Simulation summary

| formula | space group | theory | remark | direction-averaged hole mass mh (harmonic mean) [mₑ] |
|---|---|---|---|---|
| monoclinic Ag2PbBr4 | C2/m, No. 12 | vdW-DF2 | - | 1.745 |
| monoclinic ordered Ga0.2Al0.8P0.8As0.2 | Cm, No. 8 | DFT (r2SCAN) | - | 0.356 |
| CaSe2O5 | C2/c | DFT (r2SCAN) | doubtful | 2.945 |
| monoclinic RbKLiAs | P21/m, No. 11 | HLE16 | doubtful | 5.412 |